{"compound": "SiCl2F2* dissociation to SiCl2F* + F* on the NiSi(111) surface exposing both Ni and Si", "method": "rev-vdW-DF2", "remark": "the saddle is mainly another motion than the bond's breaking", "Si-F bond length in the transition state (breaking bond) [Å]": 1.67, "absolute value of the transition-state imaginary frequency, frozen slab [cm⁻¹]": 63, "net charge on the adsorbate at the saddle point (Bader partitioning) [e]": -0.38, "ΔZPE‡ (forward) [eV]": -0.03}
{"compound": "scission of SiF3* into SiF2* and F* on the (011) face of PtSi terminated by Si (axes b < a < c)", "method": "rev-vdW-DF2", "Si-F bond length in the transition state (breaking bond) [Å]": 2.44, "absolute value of the transition-state imaginary frequency, frozen slab [cm⁻¹]": 48, "net charge on the adsorbate at the saddle point (Bader partitioning) [e]": -0.36, "ΔZPE‡ (forward) [eV]": -0.04}
{"compound": "splitting of chemisorbed SiF3CH3 into adsorbed SiF2CH3 and a fluorine adatom on Si-terminated C54-type TiSi2(111)", "method": "rev-vdW-DF2", "Si-F bond length in the transition state (breaking bond) [Å]": 1.77, "absolute value of the transition-state imaginary frequency, frozen slab [cm⁻¹]": 64, "net charge on the adsorbate at the saddle point (Bader partitioning) [e]": -0.35, "ΔZPE‡ (forward) [eV]": -0.03}
{"compound": "elementary step SiF(CH3)2* + * → Si(CH3)2* + F* on Ir(111)", "method": "rev-vdW-DF2", "Si-F bond length in the transition state (breaking bond) [Å]": 2.42, "absolute value of the transition-state imaginary frequency, frozen slab [cm⁻¹]": 196, "net charge on the adsorbate at the saddle point (Bader partitioning) [e]": 0.23, "ΔZPE‡ (forward) [eV]": -0.05}
{"compound": "surface decomposition of SiClF2* to SiClF* + F* on the Si termination of tetragonal-phase WSi2(112)", "method": "rev-vdW-DF2", "remark": "the surface itself rearranges", "Si-F bond length in the transition state (breaking bond) [Å]": 2.18, "absolute value of the transition-state imaginary frequency, frozen slab [cm⁻¹]": 55, "net charge on the adsorbate at the saddle point (Bader partitioning) [e]": -0.76, "ΔZPE‡ (forward) [eV]": -0.03}
{"compound": "the reaction SiH2F2* → SiH2F* + F* on Si-terminated MnP-type RhSi(011) (axes b < a < c)", "method": "rev-vdW-DF2", "remark": "further bonds break past the saddle", "Si-F bond length in the transition state (breaking bond) [Å]": 2.20, "absolute value of the transition-state imaginary frequency, frozen slab [cm⁻¹]": 386, "net charge on the adsorbate at the saddle point (Bader partitioning) [e]": -0.39, "ΔZPE‡ (forward) [eV]": -0.03}
{"compound": "the reaction SiF3CH3* → SiF2CH3* + F* on Si-terminated Mo3Si(110)", "method": "rev-vdW-DF2", "Si-F bond length in the transition state (breaking bond) [Å]": 1.76, "absolute value of the transition-state imaginary frequency, frozen slab [cm⁻¹]": 91, "net charge on the adsorbate at the saddle point (Bader partitioning) [e]": -0.32, "ΔZPE‡ (forward) [eV]": -0.03}
{"compound": "scission of SiFN(CH3)2* into SiN(CH3)2* and F* on the (011) face of IrSi terminated by Si (axes b < a < c)", "method": "rev-vdW-DF2", "Si-F bond length in the transition state (breaking bond) [Å]": 1.97, "absolute value of the transition-state imaginary frequency, frozen slab [cm⁻¹]": 33, "net charge on the adsorbate at the saddle point (Bader partitioning) [e]": 0.42, "ΔZPE‡ (forward) [eV]": -0.05}
{"compound": "splitting of chemisorbed SiF3CH3 into adsorbed SiF2CH3 and a fluorine adatom on Si-terminated CoSi2(111)", "method": "rev-vdW-DF2", "Si-F bond length in the transition state (breaking bond) [Å]": 1.79, "absolute value of the transition-state imaginary frequency, frozen slab [cm⁻¹]": 164, "net charge on the adsorbate at the saddle point (Bader partitioning) [e]": -0.34, "ΔZPE‡ (forward) [eV]": -0.03}
{"compound": "SiF3CH3* -> SiF2CH3* + F* on δ-Ni2Si(100) with Ni termination, in the b < a < c setting", "method": "rev-vdW-DF2", "remark": "the saddle is mainly another motion than the bond's breaking", "Si-F bond length in the transition state (breaking bond) [Å]": 1.73, "absolute value of the transition-state imaginary frequency, frozen slab [cm⁻¹]": 17, "net charge on the adsorbate at the saddle point (Bader partitioning) [e]": -0.41, "ΔZPE‡ (forward) [eV]": -0.04}
{"compound": "splitting of surface-bound SiH2F2 into surface-bound SiH2F and one fluorine adatom on the molybdenum/silicon-terminated (110) face of tetragonal MoSi2", "method": "rev-vdW-DF2", "remark": "it probably has a faster way to split", "Si-F bond length in the transition state (breaking bond) [Å]": 2.33, "absolute value of the transition-state imaginary frequency, frozen slab [cm⁻¹]": 168, "net charge on the adsorbate at the saddle point (Bader partitioning) [e]": -0.73, "ΔZPE‡ (forward) [eV]": 0.02}
{"compound": "SiF4* → SiF3* + F* on Mo(110) precovered with 14.3 Si/nm²", "system": "surface cell area 1.12 nm²", "method": "rev-vdW-DF2", "Si-F bond length in the transition state (breaking bond) [Å]": 1.75, "absolute value of the transition-state imaginary frequency, frozen slab [cm⁻¹]": 64, "net charge on the adsorbate at the saddle point (Bader partitioning) [e]": -0.50, "ΔZPE‡ (forward) [eV]": -0.04}
{"compound": "the reaction SiF2* → SiF* + F* on Si-terminated NiSi2(111)", "method": "rev-vdW-DF2", "Si-F bond length in the transition state (breaking bond) [Å]": 2.09, "absolute value of the transition-state imaginary frequency, frozen slab [cm⁻¹]": 160, "net charge on the adsorbate at the saddle point (Bader partitioning) [e]": -0.62, "ΔZPE‡ (forward) [eV]": -0.03}
{"compound": "the reaction SiF2* → SiF* + F* on Si/Ti-terminated Ti5Si3(0001)", "method": "rev-vdW-DF2", "remark": "the program warned about an electronic state; the barrier may be too low, as DFT didn't follow the whole path", "Si-F bond length in the transition state (breaking bond) [Å]": 2.55, "absolute value of the transition-state imaginary frequency, frozen slab [cm⁻¹]": 52, "net charge on the adsorbate at the saddle point (Bader partitioning) [e]": -1.09, "ΔZPE‡ (forward) [eV]": -0.02}
{"compound": "elementary step SiF(CH3)2* + * → Si(CH3)2* + F* on Ru(0001)", "method": "rev-vdW-DF2", "Si-F bond length in the transition state (breaking bond) [Å]": 2.47, "absolute value of the transition-state imaginary frequency, frozen slab [cm⁻¹]": 163, "net charge on the adsorbate at the saddle point (Bader partitioning) [e]": -0.14, "ΔZPE‡ (forward) [eV]": -0.04}
{"compound": "splitting of chemisorbed SiCl2F2 into adsorbed SiCl2F and a fluorine adatom on Si-terminated Mo5Si3(110)", "method": "rev-vdW-DF2", "Si-F bond length in the transition state (breaking bond) [Å]": 1.72, "absolute value of the transition-state imaginary frequency, frozen slab [cm⁻¹]": 88, "net charge on the adsorbate at the saddle point (Bader partitioning) [e]": -0.37, "ΔZPE‡ (forward) [eV]": -0.04}